At the mBEEF level, a (001)-oriented In₂NiY surface (Cmcm) (10.9 Å slab) shows a work function of 4.2 eV.

At the N12 level, the (11-20) surface of CaScBi2 (R-3m) (12.7 Å film) shows a work function of 3.9 eV.

At the PBEsol level, the (100) surface of Zr2MoN3 (C2/m) (11.4 Å film) shows a work function of 3.7 eV.

According to r2SCAN, a (101̄1)-oriented SnSb₃ surface (R3̄m) (12.3 Å slab) has a work function of 4.3 eV.

According to r2SCAN, a (112̄0)-oriented MoVN₂ surface (P6̄m2) (8.4 Å slab) has a work function of 4.4 eV.

At the optB88-vdW level, a (110)-oriented Zn₄TiZr₅ surface (P4/mmm) (6.9 Å slab) shows a work function of 4.2 eV.

At the PBEsol level, the (110) surface of Ge3C2 (Imm2) (4.9 Å film) shows a work function of 4.4 eV.

According to TASK, a sheet of TcCl3 (C2/m) (2 layers) has a work function of 5.5 eV.

According to PBEsol, a (100) thin film of Ir₂TbGe₂ (thickness ≈ 8 Å, Rh substituted for the outermost Ir) has a work function of 4.3 eV.

According to r2SCAN, a (112̄0)-oriented Cu₂Ag₂Co₃ surface (R3m) (5.2 Å slab) has a work function of 4.3 eV.

According to r²SCAN+SOC, a (001)-oriented RuTa₂ surface (I4/mmm) (14.5 Å slab) has a work function of 4.3 eV.

According to r²SCAN+SOC, a (001)-oriented La₂Mg surface (Cmcm) (11.4 Å slab) (remark: doubtful: the cells may differ in a second way, such as a distortion that only some of them made, so their differences needn't come from the stated change) has a work function of 3.2 eV.

According to r2SCAN, a (100)-oriented PdCa₂H₄ surface (I4/mmm) (8.8 Å slab) has a work function of 3.5 eV.

At the LDA level, a (101)-oriented Ga₅AgMg₄ surface (P4/mmm) (8.9 Å slab) shows a work function of 4.1 eV.

At the LDA level, the (100) surface of YFe2GeP (I4mm) (7.7 Å film) (remark: doubtful) shows a work function of 4.5 eV.

At the BEEF-vdW level, a (010)-oriented LaBa₃O₄ surface (C2/m) (5.7 Å slab) shows a work function of 2.5 eV.

At the BEEF-vdW level, the (001) surface of WV2O6 (P42/mnm) (4.3 Å film) shows a work function of 3.8 eV.

According to BEEF-vdW, a (110)-oriented ZnRu₂Y₃ surface (P4/mmm) (4.8 Å slab) has a work function of 3.3 eV.

At the PBEsol level, a (112̄0) thin film of AlCoRh₂ (thickness ≈ 8 Å, Pt substituted for the outermost Al) shows a work function of 4.8 eV.

At the HSE06 level, a (100)-oriented Pt₅Rh surface (Cmmm) (3.9 Å slab) shows a work function of 5.8 eV.

According to PBEsol, the (101) surface of Ba2Sr4Bi3O2 (I4/mmm) (14.9 Å film) has a work function of 2.9 eV.

At the PBEsol level, a (101̄0)-oriented InAuYb surface (P6̄2m) (6.7 Å slab) shows a work function of 3.2 eV.

According to HSE06, a (010)-oriented IrLaCa₂ surface (Pnma) (9.6 Å slab) has a work function of 2.6 eV.

According to r2SCAN, the (001) surface of TiCoP (Pnma) (10.2 Å film) has a work function of 3.7 eV.